DFT results

ZnBaO₂ (Cmcm), under biaxial strain of -1% in the (001) plane by WC → energy relative to the unstrained cell 2.497 meV/atom, mean in-plane stress, positive in tension -2.520 GPa
B₂NP (P4̄m2), under biaxial strain of +1.5% in the (110) plane by GFN1-xTB (tight binding) → energy relative to the unstrained cell 5.959 meV/atom, mean in-plane stress, positive in tension 7.119 GPa
ordered Ga₀.₅Al₀.₅BN₂ (Pm), +3% equibiaxial strain in (010), other strain components zero by r2SCAN-L → energy relative to the unstrained cell 30.83 meV/atom, mean in-plane stress, positive in tension 18.91 GPa
L12 TiPd3 (Pm-3m), -2% biaxial strain in the (001) plane by SevenNet-l3i5 (machine-learned potential) → energy relative to the unstrained cell 8.389 meV/atom, mean in-plane stress, positive in tension -4.628 GPa
B2 AlCo, under biaxial strain of +1% in the (111) plane by EAM (force field) → energy relative to the unstrained cell 1.937 meV/atom, mean in-plane stress, positive in tension 2.307 GPa
ordered In₀.₂₅Al₀.₇₅P₀.₇₅As₀.₂₅ (Pmm2), under biaxial strain of +1.5% in the (001) plane by PBEsol → energy relative to the unstrained cell 3.348 meV/atom, mean in-plane stress, positive in tension 1.588 GPa
Ga2Al5P4Sb3 (R3m), +4.5% biaxial strain in the (11-20) plane by LDA → energy relative to the unstrained cell 41.12 meV/atom, mean in-plane stress, positive in tension 5.993 GPa
CaCu₂GeTe₄ (I4̄2m), under biaxial strain of -1.6% in the (100) plane by r2SCAN → energy relative to the unstrained cell 1.749 meV/atom, mean in-plane stress, positive in tension -0.577 GPa
Zn₂Mg₂BeTe₅ (R3m), [11̄00] axis strained uniaxially by -1.2% by PET-OMAD-S+D3(BJ) (machine-learned potential) → energy relative to the unstrained cell 0.590 meV/atom, uniaxial stress, positive in tension -0.599 GPa
tetragonal ZrO₂, under biaxial strain of +2% in the (100) plane by PBEsol → energy relative to the unstrained cell 7.099 meV/atom, mean in-plane stress, positive in tension 5.184 GPa
B3P2Sb (P3m1), -1.5% biaxial strain in the (0001) plane by r2SCAN → energy relative to the unstrained cell 7.448 meV/atom, mean in-plane stress, positive in tension -5.829 GPa
ordered Zn₀.₇₅Cd₀.₂₅S₀.₂₅Se₀.₅Te₀.₂₅ (P1), [001] axis strained uniaxially by +0.8% by r2SCAN → energy relative to the unstrained cell 0.337 meV/atom, uniaxial stress, positive in tension 0.548 GPa